Computed values

In experiments on Li2CdGeSe4 (orthorhombic), the density is 4.357 g/cm³ (calculated from X-ray cell).
Task: estimate the r2SCAN+rVV10 result for Li2CdGeSe4 in Pmn21.
Answer: density 4.39 g/cm³, energy above competing phases -22 meV/atom and cohesive energy 3.30 eV/atom

Task: estimate the r2SCAN+rVV10 result for Bi2PdHfSe6 in P1.
Answer: density 7.31 g/cm³, energy above competing phases 108 meV/atom, cohesive energy 3.89 eV/atom and states at Fermi level 0.07 per eV per atom

Q: What does r2SCAN+rVV10 give for In₂Ge₂S₃ in I2₁3?
A: The density is 3.92 g/cm³, the energy above competing phases is 444 meV/atom and the cohesive energy is 3.34 eV/atom.

Q: What does r2SCAN+rVV10 give for Ni₂Ir₂S₅ in C2/c?
A: The density is 7.71 g/cm³, the energy above competing phases is 153 meV/atom, the cohesive energy is 4.85 eV/atom and the states at Fermi level is 0.60 per eV per atom.

Task: estimate the r2SCAN meta-GGA result for TaF in Pm-3m.
Answer: density 11.71 g/cm³, energy above competing phases 1150 meV/atom, cohesive energy 5.36 eV/atom and states at Fermi level 0.56 per eV per atom

Q: What does r2SCAN+rVV10 give for Hf(CO₃)₂ in Pbcn (no spin)?
A: The density is 4.28 g/cm³ and the cohesive energy is 6.53 eV/atom.

As measured, TaB (orthorhombic, Cmcm) has a density of 14.29 g/cm³ (X-ray density).
Q: What does r2SCAN meta-GGA give for TaB in Pnma (no spin)?
A: The density is 14.16 g/cm³, the cohesive energy is 7.95 eV/atom and the states at Fermi level is 0.182 per eV per atom.

Q: What does r2SCAN meta-GGA give for Co₃ZnGa₃ in I4mm?
A: The density is 8.86 g/cm³, the energy above competing phases is 63 meV/atom, the cohesive energy is 3.56 eV/atom and the states at Fermi level is 0.31 per eV per atom.

Q: What does r2SCAN+U give for SrTiO2 in C2/m?
A: The density is 4.72 g/cm³, the energy above competing phases is 83 meV/atom and the states at Fermi level is 0.10 per eV per atom.

Task: estimate the r2SCAN meta-GGA result for MoIrAl₃ in Pnma.
Answer: density 8.48 g/cm³, energy above competing phases 56 meV/atom, cohesive energy 5.31 eV/atom and states at Fermi level 0.35 per eV per atom

Q: What does r2SCAN meta-GGA give for Hf₆Ge in Cm?
A: The density is 12.89 g/cm³, the energy above competing phases is 50 meV/atom, the cohesive energy is 6.27 eV/atom and the states at Fermi level is 0.56 per eV per atom.

Experimentally, VN (NaCl type, Fm-3m) has a cohesive energy of 6.24 eV per atom. Experimentally, VN (face-centred cubic, Fm-3m) has a density of 6.1 g/cm³.
Q: What does r2SCAN meta-GGA give for WC-type VN?
A: The density is 6.36 g/cm³, the energy above competing phases is -188 meV/atom, the cohesive energy is 6.09 eV/atom and the states at Fermi level is 0.10 per eV per atom.